Computed values

When KInO2 (P-3m1) is calculated with r²SCAN, the theoretical bandgap is 2.87 eV.
We ran r²SCAN on HfSnS2Se2 (P-1) and found that its theoretical bandgap is 0.00 eV.
We ran r²SCAN+D3(BJ)-ATM on CaMgO2 (Pmmn) (under biaxial strain of +0.8% in the (001) plane) and found that its theoretical bandgap is 5.10 eV.
We ran MS0 on LiTaOsGe (F-43m) (at the lattice parameters of LiTaOsSi) and found that its theoretical bandgap is 0.51 eV.
Experiment gives La2O3 (P-3m1) a band gap of 5.4 eV. We ran HSE12s on hexagonal La2O3 (P-3m1) and found that its theoretical bandgap is 5.46 eV.
We ran SCAN+rVV10 on RbKMgH4 (I4mm) (pressure: 20 GPa) and found that its theoretical bandgap is 4.21 eV.
When YCoAl2 (Cmcm) (+0.5% uniaxial strain parallel to [100]) is calculated with GGA-PBEsol, the theoretical bandgap is 0.00 eV.
When Al7As2Sb5 (R3m) is calculated with DD-RSH-CAM, the theoretical bandgap is 1.05 eV.
We ran WC on Hf2ZrPtS8 (C2/m) and found that its theoretical bandgap is 0.43 eV.
We ran HSE on Pb7Sn3 (C2/m) (-1% biaxial strain in the (001) plane) and found that its theoretical bandgap is 0.00 eV.
When Sc2GaN3 (Immm) (under biaxial strain of -1.2% in the (001) plane) is calculated with GGA-PBEsol, the theoretical bandgap is 0.69 eV.
We ran HSE on Sn2Ge2S3Se (Cm) (under biaxial strain of +1% in the (001) plane) and found that its theoretical bandgap is 0.23 eV.
We ran GGA-PBEsol on FeCo2AlC (P4/mmm) (+2% biaxial strain parallel to (100), zero out-of-plane strain) and found that its theoretical bandgap is 0.00 eV.
When MgSb2F12 (P-1) is calculated with HSE06+D3(BJ), the theoretical bandgap is 7.21 eV.
We ran HSE on Sr3OSe2 (P-3m1) (at the lattice parameters of Sr3OS2) and found that its theoretical bandgap is 2.81 eV.
We ran r²SCAN+rVV10 on Pb2Ti3O8 (C2/m) and found that its theoretical bandgap is 2.01 eV.